r²SCAN+U run on Mn7O12 (Im-3) finished: volume = 10.0 Å³ per atom
DFT-HSE06 run on Cs3LuO3 (C2/m) finished: theoretical least direct gap = 3.79 eV
r²SCAN+D4 run on Cu3Si2O7 (P-3m1) finished: largest atomic moment = 0.65 μB, magnetisation = 0.00 T, lead of parallel spins over the best other order = -2 meV per magnetic atom
DFT-HSE06 run on BaMgSi (P21/m) finished: theoretical band gap = 0.26 eV